DFT results

At the transition-state theory on RPBE//r2SCAN+rVV10 level, the reaction PH2* + H* → PH* + H2(g) (elimination from an adsorbed fragment; the group's H leaves with the other site's H, and its P atom bonds to that site) at two neighbouring atoms of a step's edge (Si-PH2 and Si-H) on stepped Si(001)-(2×1) with nonrebonded SB steps, H-terminated except at the reaction site (4.73 nm² slab cell) (remark: not checked against measurements) shows a lg(k/s⁻¹) at 400 °C of -2.7, a lg(k/s⁻¹) at 600 °C of 1.1, a lg(k/s⁻¹) at 800 °C of 3.5 and a lg(k/s⁻¹) at 1000 °C of 5.2.
According to transition-state theory on rev-vdW-DF2//r2SCAN+rVV10, the reaction Cl* + H* → HCl(g) (recombinative desorption) at the two atoms of one dimer (Ge-Cl and Ge-H) on otherwise clean silicon (001)-(2×1) surface whose top atomic layer is germanium (2.36 nm² slab cell) (remark: r2SCAN+rVV10 missed its lab check on barriers; the products lie above the transition state) has a lg(k/s⁻¹) at 400 °C of 2.8, a lg(k/s⁻¹) at 600 °C of 5.2, a lg(k/s⁻¹) at 800 °C of 6.7 and a lg(k/s⁻¹) at 1000 °C of 7.7.
At the transition-state theory on ωB97M-V//r2SCAN+rVV10 with a CCSD(T) cluster correction level, the etch step (*O)3Si(OH) + H2O(g) + H2O(g) → (*O)2Si(OH)2 + *OH + H2O(g) (H2O breaking the Si-O back bond, with a second H2O as the proton's relay) on amorphous SiO₂ with an OH coverage of 4.1 nm⁻² (initial first coordination shell of one Si: four O neighbors at 1.59, 1.61, 1.64, 1.65 Å, in-plane cell area 1.45 nm²) (remark: r2SCAN+rVV10 missed its lab check on barriers; a higher saddle may lie on the way; one patch of a glass that a learned potential made; one site of one small amorphous model; the surface is metastable, as it has a lower form) shows a log10(k/s⁻¹) from the adsorbed state at 25 °C of -12.2, a log10(k/s⁻¹) from the adsorbed state at 250 °C of -2.2 and a log10(k/s⁻¹) from the adsorbed state at 600 °C of 3.1.